First-principles data

r2SCAN with HSE06 band edges predicts that a manganese-on-zinc substitution in Sr₂ZnN₂ (No. 139) (growth conditions giving the lowest defect formation energy) has a formation energy with Fermi level at valence band top (charge +1) of 0.29 eV and a formation energy with Fermi level at valence band top (charge 0) of 0.93 eV. r2SCAN+rVV10 and r2SCAN predicts that ZnInGaSe3S (P1) has a hole polaron mass of 0.95 m_e. HSE06 + spin-orbit coupling gives La₃Ge₃Cl₂ (No. 12) a undoped Seebeck coefficient with scattering by density of states (300 K) of -8 μV/K. r2SCAN with HSE06 band edges gives a chlorine-on-oxygen substitution in WSb₂O₆ (No. 2) (Wyckoff position 2i (0.31, 0.12, 0.44), at the chemical potential limit that most favours the defect) (remark: further charges may be stable) a formation energy with Fermi level in mid gap of 0.36 eV.